First-principles data

* Nb2Ni2Zn3 (C2/m), ε_[010] = -2%, uniaxial: SevenNet-l3i5 (machine-learned potential) energy relative to the unstrained cell 1.153 meV/atom, uniaxial stress, positive in tension -1.194 GPa